DFT results

[GGA-PBEsol] ScK₂RbBr₆ (No. 146) (remark: without LO-TO splitting): highest Γ-point phonon frequency = 232 cm⁻¹
[HSE] Cr₃Ta₄ (No. 191), +1.2% axial strain in the [0001] direction (remark: without LO-TO splitting): highest Γ-point phonon frequency = 311 cm⁻¹